Calculated properties

Within r2SCAN, the (101) surface of Pt4NiAu in P4/mmm (10.7 Å film) is found to have a surface energy per unit area of 1.7 J/m^2.
a CoPd2Ni5(001) slab in Immm (22.5 Å slab) was studied in PET-OMat-S (machine-learned potential), where its surface energy per unit area equals 2.3 J/m^2.
Within PET-OMAD-S (machine-learned potential), a TaVWSi6(010) slab in Fmm2 (11.9 Å slab) is found to have a surface energy per unit area of 2.2 J/m^2.
a Co2ZnSn4(10-11) slab in R-3m (3.6 Å slab) was studied in r2SCAN+rVV10, where its surface energy per unit area equals 1.1 J/m^2.
The (100) surface of KNa2P in Pmmn (14.7 Å film) was studied in r2SCAN+rVV10, where its surface energy per unit area equals 0.6 J/m^2.
Within HSE06, a CaAuZn3(100) slab in I4mm (6.1 Å slab) (remark: doubtful: it includes the strain energy of another functional's geometry) is found to have a surface energy per unit area of 0.9 J/m^2.
Within r2SCAN, a KNa2VSe4(100) slab in I-42m (3.7 Å slab) is found to have a surface energy per unit area of 0.3 J/m^2.
Within HSEsol, the (0001) surface of Cu3Si in P63/mmc (4.1 Å film) (remark: doubtful: it includes the strain energy of another functional's geometry) is found to have a surface energy per unit area of 1.3 J/m^2.
Within r2SCAN, a ScCuB(100) slab in Cmcm (5.1 Å slab) is found to have a surface energy per unit area of 2.3 J/m^2.
Within SevenNet-0 (machine-learned potential), an Y2IrNiAl(100) slab in Imm2 (4.1 Å slab) is found to have a surface energy per unit area of 1.2 J/m^2.
a Mn3IrSi(001) slab in P2_13 (12.5 Å slab) was studied in PET-OMat-S (machine-learned potential), where its surface energy per unit area equals 2.0 J/m^2.
Within r2SCAN, an YPt2Sn(10-10) slab in P6_3/mmc (3.9 Å slab) is found to have a surface energy per unit area of 1.8 J/m^2.